DFT results

Formula  Case  Theory  Smallest interatomic distance between non-bonded adsorbate Ga and surface F atoms [angstrom]
GaMe3 adsorbed on fluorinated MgO(111), with 13.1 bridging F per nm²  coverage 1.09 per nm², intact  r²SCAN+rVV10  2.72